Calculations on the reaction Ti(N(CH3)2)3(Cp)* + H* → Ti(N(CH3)2)2(Cp)* + HN(CH3)2* on Si/Ti-terminated C54-TiSi2(131) (axes a < b < c) with harmonic transition-state theory on rev-vdW-DF2 (remark: this method missed its lab check on barriers; only an estimate, as no saddle converged) yield a log10 of the backward rate constant in s⁻¹ (300 °C, per site at unit coverages) of -13.9.

With HSE06 ΔSCF on r2SCAN+rVV10 geometries, we obtain for a Cl atom (bonded to Nb, and to Hf of the surface; Cl-Nb 2.51 Å, Cl-surface Hf 2.61 Å) of intact adsorbed NbCl5 on hydroxylated monoclinic HfO2(-111), with 2.3 terminal OH and 2.3 bridging OH per nm² (coverage 0.76 per nm²) (remark: not checked against measurements; a bond of the surface opens) a core-level Cl 2p3/2 binding-energy shift (relative to Cl bonded to Nb in gaseous NbCl5, a mean over 5 such atoms) of -1.75 eV.

With rev-vdW-DF2, we obtain for the reaction CH3OH* → CH2OH* + H* on Mo(110) precovered with 7.1 CO per nm² (1.12 nm² cell) a C-H distance in the transition state (breaking bond) of 1.57 Å, a magnitude of the transition state's imaginary frequency (rigid slab) of 905 cm-1, a net Bader charge on the adsorbate in the transition state of -0.23 e and a zero-point correction to the forward barrier of -0.16 eV.

Calculations on N occupying a lattice site of Si with additional H near the interface between a film of HfO2 and its Si(001) substrate (2.1 Å into the Si from interface 1, the upper (001) face of Si against HfO2) with HSE06 (remark: one site in one model; a metastable level; its depth differs with its charge; this method missed its lab check) yield a transition level above valence band of Si (+2/+1) of 0.71 eV.

Calculations on a C atom (in a molecule with no bond to the surface; bonded to 2 H, N and C; one of 2 alike) of intact adsorbed HNEt2 on a-SiO2 (4.1 OH/nm²) (coverage 0.69 per nm²) with PBEsol ΔSCF on r2SCAN+rVV10 geometries (remark: its lab check passed, but had no case like this; one small patch, and a learned potential made the glass; the surface is metastable, as it has a lower form; at best metastable, as a reacted form is lower) yield a core-level C 1s binding energy (from the vacuum level of the adsorbate-free surface, calibrated to one measured line) of 291.11 eV.

Calculations on the gas-phase protolysis Ti(N(CH3)2)2Cl2 + N2H4 → Ti(N(CH3)2)2(NH2NH)Cl + HCl with ωB97X-D3(BJ) yield a reaction entropy at 298 K and 1 bar of -28.1 J/(mol K) and a zero-point contribution to the reaction enthalpy of -13.7 kJ/mol.

Calculations on an O atom (bonded to 4 Zn; 1.92 Å from the defect) at interstitial H (charge +1; as a hydroxyl; nearest metals Zn at 2.3 Å, Zn at 2.3 Å, Zn at 2.5 Å, Zn at 2.6 Å and Zn at 2.6 Å) in amorphous GaZnO_x (Ga/Zn = 1/5) with r²SCAN (remark: not checked against measurements; a learned potential made the glass; without the cell's charged background, about 0.2 eV higher per unit of positive charge; with the core hole its sign may differ) yield an initial-state O 1s binding-energy shift (relative to its element's mean in the defect-free film) of 0.37 eV and an initial-state O 1s binding-energy shift (relative to the same atom without the defect) of 0.29 eV.

With HSE06, we obtain for the V_In–F_i complex in bixbyite In2O3 (on the In site with 6 O neighbours at a mean 2.19 Å, net spin 2 μB at charge 0 and 1 μB at charge -1) (remark: the same atoms are lower as another defect; one charge is never the lowest (negative U); the host also self-traps holes; from an extrapolated curve; such barriers missed their lab check, and real ones can be far lower) a classical capture barrier from the configuration-coordinate curves (hole capture at charge -1) of 0.14 eV and a Marcus capture barrier (hole capture at charge -1) of 0.05 eV.